Calculated properties

the reaction Ru(C6H6)(chd)* → Ru(chd)* + C6H6* on Ru(0001) precovered with 7.5 H per nm² (1.59 nm² cell, chd: 1,3-cyclohexadiene) was studied in RPBE//rev-vdW-DF2 (remark: the path may rise further; only an estimate, as no saddle converged; the reactant is unbound in this method, so this means little), where its activation barrier from the adsorbed reactant equals 1.14 eV.
MoO((CH3)3CN)* decomposition to MoO* and (CH3)3CN* over Mo(111) was studied in optB88-vdW//rev-vdW-DF2 (remark: the same calculation in rev-vdW-DF2 missed its lab check), where its activation barrier from the adsorbed reactant equals 1.18 eV.